DFT results

formula & symmetry & functional & remark & result \\
\hline
orthorhombic Ag$_{5}$Si & Amm2 & PET-MAD-S 1.6 (machine-learned potential) & - & shear modulus (Hill average) 25.14 GPa; Young's modulus (Hill average) 69.11 GPa; Poisson's ratio (Hill average) 0.374; longitudinal speed of sound in a polycrystal 3.672 km/s; transverse speed of sound in a polycrystal 1.645 km/s; elastic Debye temperature 215.3 K \\
MgSnP2O8 & C2/m & r²SCAN & - & shortest distance from Mg to its first shell of neighbours 1.957 Å; longest distance from Mg to its first shell of neighbours 2.200 Å \\
NbWRu2Co2 & Imm2, orthorhombic & SevenNet-0 (machine-learned potential) & - & formation energy -0.13 eV per atom \\
trigonal W$_{2}$CrTe$_{4}$Se$_{2}$ & P3m1 & HSE06 & - & density of states within about 0.2 eV of the Fermi level 0.265 states/eV per atom; spin polarisation near the Fermi level 40.56 %; largest spin moment on one atom 3.125 μB \\
orthorhombic HfNb$_{3}$CN$_{2}$ & Imm2 & PET-OMAD-S (machine-learned potential) & - & bulk modulus 243 GPa \\
tetragonal NiPtCu$_{6}$ & P4/mmm & HSE06 & - & density of states within about 0.2 eV of the Fermi level 0.261 states/eV per atom \\
Sr4Cr3O10 & I4/mmm & mBEEF & not the ground state; doubtful: the cell may not be fully relaxed & density of states within about 0.4 eV of the Fermi level 0.444 states/eV per atom; largest spin moment on one atom 2.170 μB \\
monoclinic FeInO$_{4}$ & P2$_{1}$/c & r²SCAN & - & volume 10.8 Å³ per atom \\